Calculated properties

Task: estimate the DFT (r2SCAN) result for LiGaCr4Se8 (F-43m, No. 216).
Answer: Curie point temperature 43 K, magnetic ordering temperature in the mean-field approximation 251 K, Weiss constant θ 251 K and energy width of the spin-wave spectrum 69 meV

Q: What does DFT (r2SCAN) give for YScRuO6 (P-31c, No. 163)?
A: The Curie point temperature is 214 K, the magnetic ordering temperature in the mean-field approximation is 276 K, the Weiss constant θ is 276 K and the energy width of the spin-wave spectrum is 98 meV.